Calculated properties

Crystal & Case & Method & Remark & Energy relative to the start at s = 0.29 Å [meV per 5-atom cell] & Energy relative to the start at s = 0.68 Å [meV per 5-atom cell] & Energy relative to the start at s = 1.07 Å [meV per 5-atom cell] & Energy relative to the start at s = 1.43 Å [meV per 5-atom cell] & Energy relative to the start at s = 1.65 Å [meV per 5-atom cell] & Energy relative to the start at s = 1.98 Å [meV per 5-atom cell] \\
\hline
α-In$_2$Se$_3$-type Ga$_2$Se$_3$ monolayer & uniform polarization reversal at fixed lattice, starting with the fourfold metal below and sixfold above, s is the path length over all atoms & r2SCAN+rVV10 & not checked against measurements & 5.1 & 20.7 & 37.0 & 42.1 & 40.8 & 37.5 \\